r²SCAN+rVV10 run on H2O2 on the rutile SnO2 (110) surface, bare, 0.78 intact molecules per nm² (remark: at best metastable, as a reacted form is lower in r2SCAN+rVV10) finished: shortest bond from adsorbate O to surface Sn = 2.22 Å, shortest hydrogen-to-acceptor distance, O-H···O, with the H from the adsorbate = 1.65 Å, largest change in d(O–H) from the free to the adsorbed molecule = 0.052 Å, largest change in O–O bond distance upon adsorption = 0.008 Å